First-principles data

Cr2TiNbHf2N6 (space group #5) was studied in r2SCAN (remark: doubtful: the cell and its end members may not have kept one structure), where its energy of mixing from CrTiHfN3 and CrNbHfN3 in the Imm2 structure equals -1.338 meV/atom.